{"formula": "YMg₆Zn₂", "sg": "#123", "xc": "DFT-r2SCAN", "unscreened plasma energy of free electrons [eV]": 5.95, "least unscreened plasma energy over polarisations [eV]": 5.26, "lowest plasmon [eV]": 11.70, "plasmonic quality −ε1/ε2 at 633 nm": 0.91, "sunlight absorbed by an opaque piece [%]": 22, "daylight through a 10 nm film [%]": 18}
{"formula": "V₂Ru₃", "sg": "#139", "xc": "DFT-r2SCAN", "volume [Å³ per atom]": 14}
{"formula": "Li₂Fe(CO₃)(PO₄)", "sg": "#2", "xc": "r²SCAN+U", "field gradient Vzz (Fe) [×10²¹ V/m²]": -1.44, "field gradient's asymmetry (Fe)": 0.74, "field gradient Vzz (C) [×10²¹ V/m²]": 3.05, "field gradient's asymmetry (C)": 0.35, "field gradient Vzz (P) [×10²¹ V/m²]": -1.43, "field gradient's asymmetry (P)": 0.47}
{"formula": "LaMg₄Pt", "sg": "#51", "xc": "DFT-r2SCAN", "states at the Fermi level [per eV per atom]": 0.69}